{"compound": "amorphous InGaZnO4", "system": "O atom (neighbours Ga at 1.84 Å (which has 4 O), In at 2.06 Å (4 O), In at 2.22 Å (6 O); 2.46 Å from the defect) at an O vacancy (charge +2; the missing O was bonded to 2 In and 1 Ga; nearest metals Ga at 2.1 Å, In at 2.5 Å, In at 2.5 Å, Ga at 2.6 Å and Ga at 3.3 Å)", "method": "LAK on r2SCAN geometries", "remark": "such values missed their lab check; a learned potential made the glass", "¹⁷O C_Q [MHz]": 5.01, "η (EFG)": 0.15}